- tetragonal Ag2BaGe2 in I4/mmm: r2SCAN magnetic moment 0.00 μB per atom
- orthorhombic Rh3Os4B4 in Fmmm: PBE magnetic moment 0.00 μB per atom
- cubic Ni16Mg6P7 in Fm-3m: r2SCAN magnetic moment 0.00 μB per atom
- hexagonal Rh6ScP4 in P-6m2: PBE magnetic moment 0.00 μB per atom
- KNi4As2 in R-3m: r2SCAN magnetic moment 0.00 μB per atom
- rhombohedral BiPb4In2 in R-3m: LDA magnetic moment 0.00 μB per atom
- Si2O(PO4)2 in I4/m: r2SCAN magnetic moment 0.00 μB per atom
- orthorhombic CaHSeI in Ima2: r2SCAN+rVV10 magnetic moment 0.00 μB per atom